MVS gives K2MgZrSe2S2 (P2/m) an electron effective mass of 0.69 electron masses. HSE predicts that a sheet of palladium selenite (PdSeO₃) (#12) (3-layer) has an electron effective mass of 0.96 electron masses. r²SCAN gives scandium(III) telluride (Sc₂Te₃) (#148) an electron effective mass of 0.94 electron masses. MS-PBEl predicts that Fr₂MgS₂ (#72) has an electron effective mass of 0.27 electron masses. HISS gives a sheet of Ga₃SeS₂ (#8) (2-layer) (remark: doubtful) an electron effective mass of 0.58 electron masses. TPSS gives InAl5SbAs5 (Pm) an electron effective mass of 0.19 electron masses. rVV10 gives a sheet of yttrium bromide (YBr₃) (#148) (3-layer) (remark: doubtful: the result may have an error that comes from the set-up or the analysis) an electron effective mass of 1.07 electron masses. r²SCAN gives Mg₂Cd₂S₃Te (#156) an electron effective mass of 0.22 electron masses. HSE06+D3(BJ) predicts that Sr₃CaS₂Cl₄ (#6) (remark: doubtful) has an electron effective mass of 0.67 electron masses. GGA-PBEsol predicts that CaPb₂O₅ (#2) has an electron effective mass of 0.32 electron masses. LDA gives SbSeCl (R-3m) an electron effective mass of 0.24 electron masses. HSE gives W₂SeTe₃ (#26) an electron effective mass of 0.47 electron masses. r²SCAN+rVV10 gives Ba₃SrCu₂As₂O₂ (#6) (remark: doubtful) an electron effective mass of 0.39 electron masses. WC gives YLuO₃ (#161) an electron effective mass of 0.42 electron masses. GGA-PBEsol predicts that Bi₃Sb₅O₁₄ (#1) has an electron effective mass of 1.35 electron masses. r²SCAN+rVV10 gives a sheet of PbGeI₄ (#12) (2-layer) an electron effective mass of 0.26 electron masses. v2-sregTM predicts that Al₂TeSeS₃ (#8) has an electron effective mass of 0.28 electron masses. r²SCAN predicts that β-NaFeO2-type zinc germanium nitride has an electron effective mass of 0.19 electron masses. r²SCAN+D3(BJ) predicts that a sheet of Mo2SSe2Te (Cm) (1 layer) has an electron effective mass of 0.60 electron masses. r²SCAN gives Y2TaNbO8 (C2) an electron effective mass of 3.26 electron masses. HLE17 gives Al₅P₃As₂ (#5) (remark: doubtful) an electron effective mass of 0.39 electron masses. r²SCAN predicts that Rb₂TaSBr₅ (#107) has an electron effective mass of 1.34 electron masses. r²SCAN+D3(BJ) predicts that stibnite Sb2S3 (Pnma) has an electron effective mass of 0.41 electron masses. HSEsol predicts that Na₂CdSiS₄ (#121) has an electron effective mass of 0.29 electron masses. r²SCAN gives Mg₂MnI₆ (#162) (remark: doubtful) an electron effective mass of 1.41 electron masses. GGA-PBEsol gives PbZnCd₂SSe₃ (#6) an electron effective mass of 0.37 electron masses. GGA-PBEsol predicts that K4ICl3 (Pm-3m) has an electron effective mass of 0.41 electron masses. GGA-PBEsol gives Ba₆MoWO₁₂ (#148) (remark: doubtful) an electron effective mass of 1.57 electron masses. rev-vdW-DF2 predicts that a sheet of InSiTe3 (P-31m) (3 layers) has an electron effective mass of 0.25 electron masses. rVV10 gives a sheet of Ga2TeSe (C2/m) (3 layers) an electron effective mass of 0.14 electron masses. GGA-PBEsol predicts that Sr₂Ca₂MgCdP₄ (#8) has an electron effective mass of 0.35 electron masses. AK13 predicts that YInSe2S (Cm) has an electron effective mass of 0.32 electron masses.